DFT results

- MgPd<sub>2</sub>Cd<sub>3</sub> (space group No. 191), lattice parameters set to MgPd<sub>2</sub>Zn<sub>3</sub> values: PBEsol density of states within about 0.2 eV of the Fermi energy 0.330 states/eV per atom